DFT results

formula, symmetry, case, method, remark, result
amorphous Si3N4 with 4.3 NH2 and 4.3 NH per nm², -, "reaction Mo(CO)6 → Mo(CO)5* + CO at a full inhibitor layer of acetic acid (bound by AcOH + NH2* → C2H3O2* + NH3; 4.3 per nm²), 1.16 nm² cell, gas at 10 Pa", transition-state theory on optB88-vdW//r2SCAN+rVV10, not checked against measurements; its edge-sharing tetrahedra may be unusually reactive; one patch of a glass that a learned potential made; the slab has a lower form; with estimated vibrations, log10 of the forward rate constant from the adsorbed state (s⁻¹) at 250 °C -6.2
conversion of adsorbed IrCl3 and adsorbed boron into adsorbed IrCl2 and adsorbed BCl on Ir(111), -, -, non-spin-polarized r2SCAN+rVV10//rev-vdW-DF2, the same calculation in rev-vdW-DF2 missed its lab check; these minima needn't be the lowest, "E_TS − E_min, with min the local minimum just before the transition state 0.605 eV; transition-state energy relative to the local minimum just after it on the reaction path 1.342 eV"
*MoO(OH)Cl2 → *MoO2Cl2 + *H over Mo(111), -, -, harmonic transition-state theory on r2SCAN+rVV10//rev-vdW-DF2, the same calculation in rev-vdW-DF2 missed its lab check on barriers, "log10 of the forward rate constant in s⁻¹ at 200 °C 3.6; log10 of the forward rate constant in s⁻¹ at 300 °C 5.2; log10 of the forward rate constant in s⁻¹ at 400 °C 6.3; 300 °C reverse rate constant per site at unit coverages, log10(k/s⁻¹) -0.5"
amorphous InGaZnO_x (In/Ga/Zn molar ratio 3/1/2), -, "O atom (bonded to 2 In and 1 Ga at 1.85 to 2.08 Å), pristine structure from quench run 5", r2SCAN with semicore states, such values missed their lab check; a learned potential made the glass, electric quadrupole coupling constant C_Q of the O-17 nucleus 4.81 MHz
Mn at the (10-13)[1-210] symmetric tilt grain boundary in hcp Ru, -, "substituting for Ru, 2.25 solute atoms per nm²", r2SCAN + Landauer transport, this method missed its lab check on pure metals' clean boundaries; the functionals differ widely on the added resistance; what a magnetic solute adds depends strongly on the functional; may not be converged, solute-induced increase in specific grain boundary resistance 0.078 fΩ m²; specific resistance 0.396 fΩ m²; average reflection probability R 41.1 %; specific Landauer conductance (per unit area) 1.036 ×10¹⁵ S/m²
gaseous GaHMeCl⁺, -, "doublet, cation of: chlorohydrido(methyl)gallium", ωB97X-D3(BJ), -, Hirshfeld charge q(Ga) 0.71 e; partial charge (Hirshfeld) of the lone H on central Ga 0.01 e; q_Hirshfeld(CH₃) 0.30 e; Hirshfeld charge q(Cl) -0.02 e; Ga Hirshfeld spin population 0.16; Hirshfeld spin population of the monatomic H ligand on the central Ga 0.07
H–Si(100)(2×1) with one Si–H bond per dimer atom, -, "C atom (in CO; bonded to O, and to 2 Si of the surface) of reacted CO (inserted into a surface Si-Si bond), adsorbate coverage of 0.85 per nm²", r2SCAN on r2SCAN+rVV10 geometries, "other products may be lower; less sure, as electrons probably drifted into a level that the hole pulls down", "Q_Bader of C (final state, incl. core-hole charge) -0.60 e; adsorbate Bader electron gain in the core-hole state (overstates charge transfer) 0.77"
reaction Ti(N(CH3)2)(Cp)* → Ti(N(CH3)2)* + (Cp)* on Si-terminated C54-TiSi2(111), -, -, harmonic transition-state theory on r2SCAN+rVV10//rev-vdW-DF2, "the same calculation in rev-vdW-DF2 missed its lab check on barriers; no saddle, and the path may rise further", log10 of the forward rate constant in s⁻¹ at 200 °C -6.9; log10 of the forward rate constant in s⁻¹ at 300 °C -3.3; log10 of the forward rate constant in s⁻¹ at 400 °C -0.8
the first intermediate in the aqueous cleavage of the Si-Ge bond of Si(OH)3-GeH3 (a cluster model of SiGe) by HF, -, "3 further explicit waters, etchant at 1 mol/L, associative path; at this point: adduct", ωB97M-V/SMD//B3LYP-D4, -, Wiberg bond order between the central Si and the leaving Ge 0.85; central Si atomic charge (IAO) 1.60 e; IAO charge on the leaving Ge 0.10 e; Wiberg bond order (WBO) of the new silicon–fluorine bond 0.46
the gas-phase ion-pair formation e⁻ + toluene → Ph⁺ + CH3⁻ + e⁻, -, -, B2GP-PLYP-D3(BJ)//ωB97X-D3(BJ), not checked against measurements, thermochemical reaction threshold ΔE(0 K) 12.56 eV
Hf3Ni2Si3, "Cmcm, no. 63", r2SCAN-optimized geometry with lattice parameters a < b < c, r2SCAN with spin–orbit coupling + Boltzmann transport with a constant mean free path, not checked against measurements, "orbital contribution to the transverse MR ratio (3-axis avg., B·λ = 100 T·nm) 1.6 %; orbital contribution to the transverse MR ratio (3-axis avg., B·λ = 1000 T·nm) 34 %; relative resistivity change from orbital motion in a longitudinal magnetic field, averaged over three axes at Bℓ = 100 T nm 0.34 %; relative resistivity change from orbital motion in a longitudinal magnetic field, averaged over three axes at Bℓ = 1000 T nm 7.1 %"
amorphous InGaZnO4 (cooled at 270 K/ps), -, "O vacancy (charge +1; the missing O was bonded to 2 In and 1 Ga; nearest metals Ga at 2.0 Å, In at 2.3 Å, In at 2.6 Å, Zn at 2.8 Å and In at 3.1 Å)", DFT (r2SCAN), not checked against measurements; a learned potential made the glass; this form is never the stable one in HSE06, "square root of the second central moment of the full EPR spectrum due to In, Ga and H hyperfine interactions 109.6 mT; overall ESR hyperfine broadening from In, Ga and H nuclei (standard deviation σ, single dominant nucleus excluded) 45.3 mT; normalized participation ratio of the spin density (~170-atom cell) 0.087"
an isolated pair of neutral Ar and Se atoms, -, "lowest electronic state found, relative to the separate atoms", scalar-relativistic LDA, not checked against measurements, interatomic potential at 0.2 Å 11265.8 eV; interatomic potential at 0.25 Å 6889.6 eV; interatomic potential at 0.3 Å 4467.1 eV; interatomic potential at 0.35 Å 3060.8 eV; interatomic potential at 0.4 Å 2198.9 eV; interatomic potential at 0.45 Å 1616.2 eV
CuAl2, I4/mcm, "Ir on Al's site, rich limits set by the pure elements or spontaneous vacancies, ignoring other compounds", PBEsol on r2SCAN geometries, not checked against measurements, "defect formation energy of dissolved Ir, Cu-rich chemical potentials, bulk Ir reference -0.46 eV; defect formation energy of dissolved Ir, Al-rich chemical potentials, bulk Ir reference -0.19 eV"
the gas-phase dissociative electron attachment e⁻ + In(O2CH)2 → In(O2CH) + O2CH⁻, -, -, ωB97M-V//ωB97X-D3(BJ), not checked against measurements, thermochemical reaction threshold ΔE(0 K) -1.27 eV
interstitial H at the Σ3 (111)[1-10] symmetric tilt grain boundary in CsCl-type RuAl, -, 1.62 solute atoms per nm², LAK + Landauer transport, the same calculation in r2SCAN missed its lab check on pure metals' clean boundaries; may not be converged, solute-induced increase in specific grain boundary resistance 0.050 fΩ m²; specific resistance 1.58 fΩ m²; average reflection probability R 68.6 %; specific Landauer conductance (per unit area) 0.4353 ×10¹⁵ S/m²
amorphous HfO2 with 6.7 OH per nm², -, "reaction OH* + EtOH → OEt* + H2O (EtOH = ethanol), 1.19 nm² cell, gas at 10 Pa", transition-state theory on r2SCAN+rVV10, not checked against measurements; one patch of a glass that a learned potential made, Arrhenius activation energy for desorption of the gaseous product at 250 °C 0.86 eV; log10(A_des / s⁻¹) for the gaseous product at 250 °C 16.4; log10 of the desorption rate constant of the gaseous product in s⁻¹ at 250 °C 8.1
CTi, "Fm-3m, no. 225", "B diffusing interstitially, B2H6 and H2 partial pressures of 1 bar each, dilute-solution approximation, compound formation neglected", r2SCAN + harmonic transition-state theory, not checked against measurements, base-10 logarithm of the permeability in atoms per meter per second at 100 °C -15.5; base-10 logarithm of the permeability in atoms per meter per second at 400 °C 3.7; base-10 logarithm of the permeability in atoms per meter per second at 800 °C 12.7
bare Cu(111), -, "surface Cu atom (bonded to 9 Cu, and to F of the adsorbate; level with the adsorbate-free surface's top heavy atom; one of 3 alike) beside adsorbed atomic F, coverage 1.14 per nm²", r2SCAN on r2SCAN+rVV10 geometries, -, "Cu Bader charge (ground state) 0.18 e; Q_Bader of Cu (final state, incl. core-hole charge) 0.67 e"
4H-CSi, -, "W interstitial, 4H phase, charge q = 0", HSE06 (partly with r2SCAN force constants) + T-matrix, "not checked against measurements; from a small supercell, whose images affect the defect strongly", resonance frequency for phonon scattering 4.3 THz
isolated neutral Ba–Bi diatomic system, -, for the lowest-energy unrestricted determinant found, scalar-relativistic ωB97M-V, unlike r2SCAN's, N_α − N_β at R = 0.7 Å 3
SiSiSi/Rh(211), -, -, r2SCAN+rVV10//rev-vdW-DF2, the same calculation in rev-vdW-DF2 missed its lab check; an adsorbate's atoms are at most weakly bonded to each other; the slab's lower magnetic state isn't used, formation energy relative to SiH4(g) and H2(g) -7.27 eV
Ta(CH3C(CH2)CH3)(CH3)3Cl* → Ta(CH3)3Cl* + CH3C(CH2)CH3* on the Al-terminated Al3Ta(110) surface, -, -, rev-vdW-DF2, this method missed its lab check, forward activation barrier from the adsorbed reactant 0.30 eV
rutile O2Ti, "P4_2/mnm, no. 136", Ag interstitial, hybrid DFT (HSE06), a lower state may be missing; a charge may not be stable; the guest may have taken a host atom's site; this method missed its lab check on levels, zero-phonon line for electron capture in charge state +2 1.98 eV; Franck–Condon shift for electron capture at charge +2 0.92 eV; average phonon energy for electron capture in charge state +2 66 meV; lower bound on the Huang–Rhys factor S for electron capture in charge state +2 13.9; classical electron capture barrier ΔE_b (initial charge +2) 0.31 eV; PL peak position for radiative electron capture by the +2 charge state 1.06 eV
the aqueous reaction Si(OCH2CH3)4 + H2O → CH3CH2OH + Si(OH)(OCH2CH3)3, -, "undissociated molecules at 1 mol/L in pure water, no explicit solvent", ωB97M-V/SMD//B3LYP-D4, checked against only a few measurements, Gibbs free energy of reaction at 25 °C -14.6 kJ/mol; electronic energy of reaction 3.5 kJ/mol
gas-phase reaction GeCl3(NEtMe) → GeCl2(NEtMe) + Cl, -, -, PBE0-D3(BJ), -, "BDE_298 359.3 kJ/mol; ΔS(298 K, 1 bar) for the reaction 144 J/(mol K)"
third intermediate in the aqueous cleavage of the Si-O bond of Si(OH)F2-OH by H3PO4, -, "3 further explicit waters, etchant at 1 mol/L, associative path; at this point: adduct", ωB97M-V/SMD//B3LYP-D4, -, Wiberg bond order between the central Si and the leaving O 0.42; central Si atomic charge (IAO) 1.99 e; IAO charge on the leaving O -0.71 e
Σ35 (513)[11-2] symmetric tilt grain boundary in CsCl-type NiAl, -, -, DFT (r2SCAN), -, "largest interstitial void radius, measured to the nearest nucleus 2.06 angstrom"
a free-standing (111) film of 2 cation layers cut from non-polar orthorhombic (Pbcn) Hf0.5Zr0.5O2, -, "indexed on a 4.9 × 5.7 × 5.2 Å cell, Hf and Zr in alternate planes, bare", r2SCAN+rVV10, "not checked against measurements; the film left that phase as it relaxed, and what it became depends on the search", slab energy in excess of the bulk crystal divided by the total area of both surfaces 1.473 J m-2; energy difference E − E_m (m: bulk monoclinic P21/c phase) 1243.3 meV per cation; magnitude of the vacuum potential step across the slab 0.02 eV
hydroxylated m-ZrO2(-111) surface (4.5 bridging OH/nm²), -, "reaction O-H* + Mo(NMe2)4 → O-Mo(NMe2)3* + HNMe2 (Mo(NMe2)4 = tetrakis(dimethylamido)molybdenum), surface cell area 1.33 nm²", optB88-vdW//r2SCAN+rVV10, r2SCAN+rVV10 missed its lab check on barriers; a lower path may exist; its electronic state is in doubt, saddle-point energy relative to the isolated reactants -0.93 eV
amorphous InGaZnO_x (In/Ga/Zn molar ratio 4/1/1), -, "O atom (bonded to 3 In; 3.66 Å from the defect) at interstitial H (charge -1; as a hydroxyl; nearest metals Ga at 2.3 Å, In at 2.4 Å, In at 2.6 Å, Zn at 2.7 Å and In at 2.7 Å)", LAK on r2SCAN geometries, "such values missed their lab check; a learned potential made the glass; metals trap two of the electrons, and in HSE06 such forms are almost never as stable as charge +1", electric quadrupole coupling constant C_Q of the O-17 nucleus 4.78 MHz
a-InGaO (In:Ga = 1:2), -, "O atom (neighbours Ga at 1.80 Å (which has 4 O), Ga at 1.83 Å (4 O), In at 2.22 Å (4 O); 3.0 Å from the defect) at an O vacancy (charge 0; the missing O was bonded to 1 In and 3 Ga; nearest metals In at 1.8 Å, Ga at 1.9 Å, Ga at 2.3 Å, Ga at 2.3 Å and Ga at 3.2 Å)", LAK on r2SCAN geometries, such values missed their lab check; a learned potential made the glass, electric quadrupole coupling constant C_Q of the O-17 nucleus 4.53 MHz; electric-field-gradient (EFG) asymmetry η 0.42